Computed values

Q: What does r²SCAN give for MnPt₇ (space group #225)?
A: The shear modulus of elasticity is 69 GPa and the E is 191 GPa.

Task: estimate the r²SCAN result for NbS (space group #187).
Answer: shear modulus of elasticity 106 GPa and E 269 GPa

Q: What does r²SCAN give for Gd₅Au₂Te (space group #140)?
A: The shear modulus of elasticity is 22 GPa and the E is 60 GPa.

Task: estimate the r²SCAN result for Cu3Mo2O9 (space group P-1).
Answer: shear modulus of elasticity 25 GPa and E 65 GPa

Q: What does r²SCAN give for YNiC (space group #131)?
A: The shear modulus of elasticity is 64 GPa and the E is 167 GPa.

Task: estimate the r²SCAN result for orthorhombic NaClO4 (space group Cmcm).
Answer: shear modulus of elasticity 13 GPa and E 33 GPa

Q: What does r²SCAN give for Ag₂MnSiSe₄ (space group #7)?
A: The shear modulus of elasticity is 14 GPa and the E is 38 GPa.

Q: What does r²SCAN give for Mg₃MnTe₄ (space group #31)?
A: The shear modulus of elasticity is 13 GPa and the E is 35 GPa.

Q: What does r²SCAN give for Ba₃CaTa₂O₉ (space group #164)?
A: The shear modulus of elasticity is 83 GPa and the E is 206 GPa.

Q: What does r2SCAN+rVV10 give for Ba₆ZrS₈ (space group #225)?
A: The shear modulus of elasticity is 26 GPa and the E is 65 GPa.

Q: What does r²SCAN give for CaFe5As3 (space group P21/m)?
A: The shear modulus of elasticity is 56 GPa and the E is 142 GPa.

Task: estimate the r²SCAN result for CsCl-type SmCd.
Answer: shear modulus of elasticity 22 GPa and E 58 GPa